Computed values

With DFT-HSE06, we obtain for ZnHg2Te3 (Cmc21) (remark: doubtful: it includes the strain energy of another functional's geometry) an enthalpy of mixing ΔH_mix from the P63mc end members ZnTe and HgTe of -0.730 meV atom⁻¹. With DFT-r2SCAN, we obtain for the (100) surface of Cu2GeSSe2 (Cmc21) (11.5 Å film) an EA of 4.25 eV. Calculations on S substituting for Se in CaLaSe2 (I41/amd) (1 in 16) with DFT-r2SCAN yield a DOS within ~0.4 eV of E_F of 0.385 states/eV per atom. Calculations on In substituting for Mg in Mg2TaPd9 (P4/mmm) (substitution level 1/8) with DFT-PBEsol yield a substitution energy E_sub of -0.08 eV. Calculations on a neutral vacancy on the Se sublattice (next to 3 K, 1 Sn and 2 Zr) in K2SnZrSe4 (P2/m) (supercell of 32 atoms) with DFT-r2SCAN (remark: doubtful: the moment doesn't fit the electron count, so bands are partly filled on this k-mesh) yield a total magnetic moment per cell of 0.926 μ_B and a maximum site-projected spin moment of 0.180 μ_B. With DFT-HSE06, we obtain for the (100) surface of RaPo3 (P4/mbm) (12.3 Å film) an EA of 3.87 eV. Calculations on a neutral vacancy on the Mo sublattice (site 2 of 3) in Mo7Ag (P4/mmm) (supercell of 32 atoms) with DFT-r2SCAN yield an average outward relaxation of the first-neighbor shell around the defect of -0.083 Å and a maximum host-atom displacement of 0.084 Å. Calculations on Cd substituting for Ga (site 5 of 5) in InGa5As3Sb3 (Pm) (substitution level 1/10) with DFT (LDA) yield a calculated energy of the lowest unoccupied state relative to the highest occupied state of 0.000 eV. With DFT-HSE06, we obtain for ordered Mg0.25Zn0.75WN2 (C2/m) a calculated band gap of 1.08 eV. With DFT-HSE06, we obtain for a (10-10)-oriented Sc2Zr3N4 surface (P-3m1) (film thickness 5.6 Å) (remark: doubtful: it includes the strain energy of another functional's geometry) an E_surf of 2.57 J/m^2. With HISS, we obtain for Ni substituting for Zn (8-fold site) in Ca2Zn3Ga4Sn (C222) (substitution level 1/9) a DOS within ~0.4 eV of E_F of 0.199 states/eV per atom. Calculations on AgTaSe3 (Cmcm) with DFT-PBEsol yield a calculated band gap of 0.00 eV.